1. SiO<sub>2</sub> on the polar planes of GaN, Ga atom (bonded to 3 N at 1.98 to 2.01 Å; 0.0 Å from the defect's centre; 0.6 Å into the GaN from the interface at the Ga face (0001) of GaN) at a Ga dangling bond (backed by three N) (charge 0; spin moment 1 μB; 0.6 Å into the GaN from the interface at the Ga face (0001) of GaN) in a stack: PBEsol ΔSCF on HSE06 geometries (remark: atoms' shifts narrowly missed their lab check; one small model of the interface) initial-state part of ΔE<sub>B</sub>(Ga 2p) w.r.t. the mean E<sub>B</sub> of interior sites in GaN with the defect absent -0.13 eV, final-state contribution to the Ga 2p binding-energy shift relative to the mean line inside defect-free GaN -0.16 eV
2. zincblende GaAs [No. 216], O replacing As paired with H in an interstitial position, charge 0, atom: Ga with 1 O at 1.99 Å and 3 As at 2.44 to 2.52 Å, 2.0 Å from the defect: r2SCAN ΔSCF (remark: such values missed their lab check, which had only other elements; one k-point can split like atoms by about 0.3 eV) initial-state component of the gallium 2p XPS chemical shift, referenced to the defect-free host 0.20 eV, final-state relaxation contribution to the Ga 2p BE shift from the perfect-lattice value 0.19 eV
3. a-HfO<sub>2</sub>-coated a-InGa<sub>3</sub>Zn<sub>2</sub>O<sub>8</sub>, Ga atom (bonded to 5 O at 1.82 to 2.03 Å; 4.1 Å from the defect's centre; 2.2 Å into the amorphous InGa3Zn2O8 from the interface) at C on O's site with added H (charge +4; spin moment 1 μB; 1.0 Å into the amorphous InGa3Zn2O8 from the interface) in a stack: PBEsol ΔSCF on HSE06 geometries (remark: atoms' shifts narrowly missed their lab check; one small model of the interface; includes a wider rearrangement of the stack; atoms move off their sites; a lower structure may be missing) initial-state component of the Ga 2p CLS vs. the same atom in the defect-free cell 0.51 eV, ΔE<sub>B</sub>^final(Ga 2p), screening term only, vs. the same atom without the defect -0.10 eV